First-principles data

Formula & Space group & System & Method & Remark & Result \\
\hline
AgCuBi₂Se₄ & I4̄ & P = 4 GPa & r2SCAN meta-GGA & - & lattice constant a 5.940 Å; c 12.60 Å; ρ 6.764 g/cm3; ⟨dNN⟩ 2.499 Å; mean Bi-site bond distance (CN = 4) 2.795 Å \\
CsCl₂ & I4/mmm & - & optB88-vdW & - & atomic volume 37 Å³/atom \\
CrMn2Pd & Fm-3m & - & OFR2 & doubtful & ΔHf 0.0 eV atom⁻¹ \\
KRbZrClI₃Br₂ & P1 & - & optB86b-vdW & - & mh* (harmonic average over directions) 1.171 m0 \\
Mg₃NP & Pm3̄m & - & DSH & - & calculated minimum direct band gap 2.671 eV \\
InBiS₃ & Pnma & - & MACE-MPA-0 (machine-learned potential) & - & G_VRH 13.48 GPa; Hill Young's modulus EH 32.99 GPa; max. Γ phonon freq. (computed cell) 317.1 1/cm; Poisson's ratio (Voigt–Reuss–Hill average) 0.224; speed of sound (longitudinal, polycrystalline) 2.604 km/s; S-wave velocity of the polycrystalline material 1.554 km/s \\
LaAgF₄ & P4/mmm & - & DFT (PBEsol) & - & mean clamped-ion dielectric constant 2.828; n_avg (long-wavelength limit, mean over directions) 1.681; refractive index difference ne − no -0.017 \\
Li₂GaBTe₄ & I4̄ & - & r2SCAN meta-GGA & - & effective mass of electrons 0.57 m0 \\
Ag₅Sn & P6̄2m & (0001) biaxial strain, ε = +2% & r2SCAN+D3(BJ) & - & density of states within about 0.2 eV of the Fermi energy 0.317 states/eV per atom; mean in-plane stress (negative in compression) 3.214 GPa \\
Mg4SSe2Te & P-4m2 & - & PET-OMat-S (machine-learned potential) & - & ΔHf -1.2 eV atom⁻¹ \\
Nb₃SeS₈ & C2/m & - & rSCAN & doubtful: it includes the strain energy of another functional's geometry & ΔH_mix relative to SeS₂ (C2) and NbS₂ (C2) 117.4 meV atom⁻¹ \\
MgBePN₃ & Cm & - & sX-LDA & - & calculated bandgap 5.0 eV \\
WRh2 & Cmcm & - & r2SCAN meta-GGA & - & atomic volume 14 Å³/atom \\
C49 HfGe₂ & - & +2% strain applied along the [001] axis & HSE06 hybrid DFT & - & density of states within about 0.2 eV of the Fermi energy 0.262 states/eV per atom; strain energy per atom 3.804 meV atom⁻¹; longitudinal stress in uniaxial tension (+) or compression (−) 3.309 GPa \\
alpha-KrF₂ & - & P = 2 GPa & r2SCAN+D3(BJ) & - & softest optical mode frequency at q = 0 (negative if unstable) 168.0 1/cm \\
Y₂CrN & R3̄m & - & DFT-LDA & - & magnetization M 1.0 Bohr magnetons per atom \\